Calculated properties

Crystal	Case	Method	Re 5d character of the orbital vacated on vertical ionization [%]	Re 6s character of the orbital vacated on vertical ionization [%]	O 2p character of the orbital vacated on vertical ionization [%]	r$_{rms}$ of the orbital vacated on vertical ionisation [Å]
gaseous ReO2(NH2)	name: amidodioxorhenium	ωB97M-V//ωB97X-D3(BJ)	64	28	7	1.4